Calculated properties

## AuRhGeSe4 in Imma
PBEsol+DMFT results
calculated VBM–CBM gap: 0.3 eV

## Ti6Al2O(0001) surface in P-3m1, 13.9 Å thick layer
SevenNet-l3i5 (machine-learned potential) results
surface energy σ: 1.5 J/m^2

## PdTe4 in Pmna
optB88-vdW results
density of electronic states g(E) within roughly 0.4 eV on either side of the Fermi level: 0.503 states/eV per atom

## InCl3 in C2/m
HSE06+D3 results
mean interatomic distance between indium and its 6 nearest neighbouring atoms: 2.529 Å

## La6As2SbP3 in C2/m
r2SCAN results
density of electronic states g(E) within roughly 0.4 eV on either side of the Fermi level: 0.114 states/eV per atom

## ordered InAs0.625Sb0.375 in Pm
r2SCAN results
calculated E_LUMO − E_HOMO: 0.000 eV

## Cs2SnBr2Cl4 in I4/mmm, Br-site Se, 1/8 substitution
r2SCAN results
lattice parameter a: 7.648 Å
c: 10.35 Å
mean separation between the doped site and its nearest neighbour (NN): 2.582 Å
volumetric strain based on volume per atom: -0.023 %

## K2NiF4-type Ba2ZrO4, Ba-site Na, 1/10 substitution
SevenNet-l3i5 (machine-learned potential) results
substitution energy E_sub: 3.3 eV

## Pb4CdS5 in I4/m, (100) surface, 9.2 Å film
HISS results
E_vac − E_CBM: 3.1 eV

## L10 PtHg(110) surface, 8.4 Å thick layer
r2SCAN+rVV10 results
remark: doubtful
workfunction: 4.8 eV

## Cu2CdSnTe4 in I-42m, Cd-site Fe, 1/4 substitution
r2SCAN results
remark: doubtful: the moment doesn't fit the electron count, so bands are partly filled on this k-mesh
calculated E_LUMO − E_HOMO: 0.000 eV

## Rb2TiF5(010) surface in Immm, 12.6 Å thick layer
r2SCAN results
surface energy σ: 0.5 J/m^2

## Y2ZrAs3 in I4/mmm
r2SCAN+D3(BJ) results
remark: doubtful: it includes the strain energy of another functional's geometry
formation energy per atom: -1.7 eV/atom

## La8Sb3As2S3 in C2/m
PBEsol results
bulk elastic modulus: 69 GPa

## Cr3Ge in Pm-3n, W substituting for Cr, 1 in 24
PBEsol results
density of electronic states g(E) within roughly 0.4 eV on either side of the Fermi level: 0.744 states/eV per atom

## Ir2Si(001) surface in Pnma, 7.6 Å thick layer
r2SCAN results
density of electronic states g(E) within roughly 0.2 eV on either side of the Fermi level: 0.584 states/eV per atom